DFT results

Within PBEsol on HSE06 geometries, P_N-Fe_Ga in wurtzite gallium nitride (charge -1, spin 2, about Cs symmetry, nucleus: Fe with 3 N at 1.99 to 2.07 Å and 1 P at 2.25 Å, part of the defect and with the most spin) (remark: transition-metal guests' couplings missed their lab check; the orbital term is left out, and may be large) is found to have an isotropic ⁵⁷Fe hyperfine coupling constant A_iso of -8.78 MHz and an axial component T of the ⁵⁷Fe hyperfine tensor (A∥ = a_iso + 2T) of 4.86 MHz.